Computed values

zinc blende SiGe in F-43m, B(Ge)-V(Ge), atomically ordered alloy, net magnetization 1 μB/cell (q = 0), 0 μB/cell (q = -1) by DFT-HSE06 (remark: the same atoms are lower as another defect; the spin is unsure; a lower electronic state was found; such values missed their lab check) => effective vibrational energy ħΩ of the charge 0 state along the 0/-1 configuration coordinate 15 meV, energy released on relaxing charge state -1 from the equilibrium geometry of charge state 0 to its own 0.26 eV, Huang–Rhys factor in charge state -1, starting from the geometry of charge state 0 28, effective vibrational energy ħΩ of the charge -1 state along the 0/-1 configuration coordinate 9 meV, emission FWHM at 0 K for electron capture in charge state 0 0.10 eV
amorphous indium gallium zinc oxide with an atomic ratio of In:Ga:Zn = 3:1:1, In atom (bonded to 6 O; 3.92 Å from the defect) at an O vacancy (charge 0; the missing O was bonded to 3 In and 1 Zn; nearest metals In at 1.8 Å, In at 2.1 Å, Zn at 2.4 Å, In at 2.4 Å and Ga at 2.9 Å) by LAK on r2SCAN geometries (remark: such values missed their lab check, which had only other elements; a learned potential made the glass) => ¹¹⁵In NMR quadrupolar coupling parameter C_Q 109 MHz